DFT results

- Hf3Zr3AuSn (R3): hybrid DFT (HSE06) mean density of states in a window of roughly ±0.4 eV centred on EF 0.591 states/eV per atom, highest Gamma-point phonon wavenumber of the calculated cell 256.7 cm^-1, mixing energy relative to Zr6AuSn and Hf6AuSn in the Pm-3 structure 1.103 meV atom⁻¹
- tetragonal RuCo2NiSi8 (P4/mmm, No. 123), +1% (001) biaxial strain: mBEEF (remark: doubtful) mean density of states in a window of roughly ±0.4 eV centred on EF 0.336 states/eV per atom